Re<sub>2</sub>S<sub>3</sub>Te<sub>5</sub>W<sub>2</sub> in Pm was studied in r2SCAN+rVV10, where its calculated band gap equals 0.00 eV.

Within PET-OMat-S (machine-learned potential), MoReSe<sub>8</sub>W<sub>2</sub> in Pmm2 (remark: doubtful: it includes the strain energy of another functional's geometry) is found to have a formation energy from the elements of -0.48 eV per atom.

Co<sub>6</sub>Ge<sub>5</sub>SiZr in P6mm (under 2.5 GPa) was studied in PBEsol, where its average DOS within approximately ±0.4 eV of the Fermi level equals 0.687 states/eV per atom.

Within PBEsol, GeCSn6 in Cm is found to have an average DOS within approximately ±0.2 eV of the Fermi level of 0.206 states/eV per atom.